Computed values

NaCdSbS3 [C2/c], (001) surface, 16.5 Å film by SOGGA => CBM depth below vacuum 3.19 eV
Y₅CuGa₄ [P4/mmm, #123] by r2SCAN meta-GGA => volume 22.3 Å³/atom
γ-magnesium orthogermanate, phosphorus substitutional on germanium, 1/8 substitution by r2SCAN meta-GGA (remark: doubtful) => total magnetic moment per cell 0.405 μB, maximum spin magnetic moment on a single atom 0.012 μB
HfPd6Zn5 [Cmmm], (010) surface, 18.1 Å film by r2SCAN meta-GGA => work function Φ 4.40 eV
TiZr₂Ga₂ [P4/mbm, #127] by HSE06 hybrid DFT => electronic DOS in a window of about ±0.4 eV centered on the Fermi energy 0.388 states/eV per atom, DOS spin polarization near E_F 13.50 %, maximum zone-centre vibrational frequency of the computational cell 280.1 cm^-1, maximum spin magnetic moment on a single atom 1.355 μB
BaCa₂La₃Ge₃Sn₃ [C2, #5] by r2SCAN meta-GGA => electronic DOS in a window of about ±0.4 eV centered on the Fermi energy 0.624 states/eV per atom, enthalpy of mixing ΔH_mix from the Amm2 end members CaLaGeSn and BaLaGeSn 13.97 meV atom⁻¹
BaIr [P6₃/mmc, #194], (101̄0) surface, 11.3 Å thick by DFT (PBEsol) => electronic DOS in a window of about ±0.2 eV centered on the Fermi energy 1.129 states/eV per atom
Fe₂Co₃Cu₃ [P4̄m2, #115], nickel substitutional on cobalt (next to 4 Co, 4 Cu and 4 Fe), 16.7% Ni doping by DFT (PBEsol) => electronic DOS in a window of about ±0.4 eV centered on the Fermi energy 0.831 states/eV per atom, DOS spin polarization near E_F -58.36 %, total magnetic moment per cell 19.25 μB, maximum spin magnetic moment on a single atom 2.663 μB
CrZnSF₅ [P1, #1], neutral chromium-on-zinc antisite (3-fold site), 32-atom simulation cell by HSE06 hybrid DFT => mean outward relaxation of the nearest neighbours around the defect -0.142 angstrom, displacement d_max of the most displaced host atom 0.814 angstrom
perovskite calcium ferrate(IV) [Pnma, #62], neutral oxygen vacancy defect (4-fold site), 40-atom host supercell, chemical potentials taken from the elemental phases by DFT (PBEsol) => defect formation enthalpy ΔH_f 2.20 eV
NbPt6Sn [P4/mmm], neutral H interstitial, 32-atom cell by HSE06 hybrid DFT => electronic DOS in a window of about ±0.4 eV centered on the Fermi energy 0.441 states/eV per atom
Ru₂CuAl₃ [P4/mmm, #123], (110) surface, 8.6 Å thick by PBEsol+DMFT => largest screened d-shell local moment in the paramagnetic phase 0.081 μB, instantaneous d-shell moment (maximum over sites) 1.415 μB, quasiparticle mass enhancement 1.105
CoNiCu2 [R-3m], (11-20) surface, 6.2 Å film by r2SCAN meta-GGA => calculated VBM–CBM gap 0.00 eV
Ag₄Zn₄Al₃GaTe₁₂ [P1, #1] by HSE06 hybrid DFT => enthalpy of mixing ΔH_mix from the Cm end members AgZnGaTe₃ and AgZnAlTe₃ 0.095 meV atom⁻¹
La₃SO₃ [R3̄, #148] by HSE06 hybrid DFT => volume 20.9 Å³/atom
Sc₆AlSn [P4/mmm, #123] by BLYP => electronic DOS in a window of about ±0.4 eV centered on the Fermi energy 1.464 states/eV per atom
Sr₂P [R3̄m, #166] by MS-B86bl => electronic DOS in a window of about ±0.2 eV centered on the Fermi energy 0.467 states/eV per atom, mean Fermi speed 3.747 10⁵ m/s
LaSc2Ga2 [I4/mmm] by DFT-LDA (remark: doubtful: it includes the strain energy of another functional's geometry) => formation energy -0.52 eV/atom
LaRuSbO₆ [P312, #149] by DFT (PBEsol) => bulk modulus B 143 GPa
CsLi₂BiBr₆ [R3̄, #148], (112̄0) surface, 3.5 Å thick by r2SCAN+rVV10 => calculated VBM–CBM gap 1.46 eV
Be₂SeTe [I4̄2d, #122], (110) surface, 5.7 Å thick by HSE06 hybrid DFT => CBM depth below vacuum 4.03 eV
ScCoBN [P4/nmm, #129], (100) surface, 6.6 Å thick by HSE06 hybrid DFT (remark: doubtful: it includes the strain energy of another functional's geometry) => surface formation energy 2.50 J m⁻²
VPt₂Pd₆ [Fmmm, #69], (100) surface, 5.8 Å thick by r2SCAN meta-GGA => surface formation energy 1.94 J m⁻²
ScZr₅N₆ [C2/m, #12] by r2SCAN+D3(BJ) => electronic DOS in a window of about ±0.4 eV centered on the Fermi energy 0.275 states/eV per atom